TiAu2Ga [P63/mmc] by GGA-PBEsol -> formation energy -0.32 eV/atom
Cu2Sr2Zn [#71] by BEEF-vdW (remark: doubtful: it includes the strain energy of another functional's geometry) -> formation energy -0.14 eV/atom
BaIrRh [#74] by HSE -> formation energy -0.15 eV/atom
CdCu2GeS2Se2 [#1] by SOGGA -> formation energy -0.34 eV/atom
Pt6ZnGa [Cmmm] by LDA -> formation energy -0.29 eV/atom
Al2Cr3Fe2Re [#69] by HSE -> formation energy 0.62 eV/atom
Ta3B2S [P63/mmc] by GGA-PBEsol -> formation energy -0.82 eV/atom
CuPtS2 [#53] by PET-OMAD-S (machine-learned potential) -> formation energy -0.32 eV/atom
Ba2Cu [Amm2] by r²SCAN -> formation energy 0.09 eV/atom
NbIr7 [Fm-3m] by MACE-MPA-0 (machine-learned potential) -> formation energy -0.26 eV/atom
AlMo6Si [#200] by rev-vdW-DF2 -> formation energy -0.27 eV/atom
Cd3Zr2 [#129] by HSE -> formation energy -0.14 eV/atom